Task: estimate the LAK on r²SCAN geometries result for Ti-doped GaAs (F-43m, 6.9×10²⁰ cm⁻³, 3.12% of Ga sites substituted) (neutral impurities periodically arranged on sites of -42m symmetry, undoped crystal's r2SCAN cell dimensions, no spin-orbit interaction) (remark: not checked against measurements; another form is close in energy, and other methods may prefer it).
Answer: theoretical Ē_IB,maj − E_VBM of the lowest in-gap impurity band 0.48 eV, theoretical lowest majority-spin in-gap impurity band, lower edge relative to the valence band maximum 0.43 eV, theoretical E_top − E_VBM of the lowest majority-spin in-gap impurity band 0.51 eV, electron filling of the lowest-lying majority-spin impurity band within the bandgap 100 %, Ti-projected weight of the lowest spin-majority gap impurity band 80 % and Ti-neighbor fraction of the lowest majority-spin IB in the gap 4 %

Task: estimate the HSE06 on r²SCAN geometries result for O-doped AlSb (F-43m, 5.4×10²⁰ cm⁻³, 3.12% of Sb sites substituted) (periodic neutral doping, host r2SCAN-rVV10 lattice, site symmetry 3m, without spin-orbit coupling) (remark: not checked against measurements).
Answer: theoretical Ē_IB,maj − E_VBM of the lowest in-gap impurity band 0.42 eV, theoretical lowest majority-spin in-gap impurity band, lower edge relative to the valence band maximum 0.17 eV, theoretical E_top − E_VBM of the lowest majority-spin in-gap impurity band 0.48 eV, electron filling of the lowest-lying majority-spin impurity band within the bandgap 100 %, O-projected weight of the lowest spin-majority gap impurity band 6 % and O-neighbor fraction of the lowest majority-spin IB in the gap 25 %

Q: What does LAK on r²SCAN geometries give for hexagonal SiC (4H, P6₃mc) with 1.3×10²¹ Zn atoms/cm³ occupying 2.78% of the C positions (periodic supercell, dopant charge state q = 0, h site next to 4 Si, undoped r2SCAN cell parameters, site point group 3m, SOC not included) (remark: not checked against measurements; another form is close in energy, and other methods may prefer it)?
A: The theoretical Ē_IB,maj − E_VBM of the lowest in-gap impurity band is 0.97 eV, the theoretical lowest majority-spin in-gap impurity band, lower edge relative to the valence band maximum is 0.64 eV, the theoretical E_top − E_VBM of the lowest majority-spin in-gap impurity band is 1.26 eV, the electron filling of the lowest-lying majority-spin impurity band within the bandgap is 100 %, the Zn-projected weight of the lowest spin-majority gap impurity band is 30 % and the Zn-neighbor fraction of the lowest majority-spin IB in the gap is 30 %.